When *CCCHCHCCHO → *CCCHCHCCO + *H over Mo(111) is calculated with r2SCAN+rVV10//rev-vdW-DF2 (remark: the same calculation in rev-vdW-DF2 missed its lab check), the activation barrier from the adsorbed reactant is 0.32 eV.
When the reaction Ru(acac)2(CO)2* → Ru(acac)(CO)2* + acac* on Ru(0001) precovered with 1.9 acac per nm² (1.59 nm² cell, acac: acetylacetonate) is calculated with RPBE//rev-vdW-DF2 (remark: a lower path may have been missed; DFT didn't follow the whole path; the reactant is unbound in this method, so this means little), the activation barrier from the adsorbed reactant is 0.89 eV.